1. InGaZnO4 in a low-density amorphous state at 4.75 g/cm³, O atom (bonded to 2 In, 1 Ga and 1 Zn; 3.53 Å from the defect) at an O vacancy (charge 0; the missing O was bonded to 3 In and 1 Ga; nearest metals In at 1.6 Å, In at 2.2 Å, In at 2.5 Å, Ga at 2.6 Å and Zn at 3.4 Å): LAK on r²SCAN geometries (remark: such values missed their lab check; a learned potential made the glass) quadrupole coupling C_Q of ¹⁷O -1.86 MHz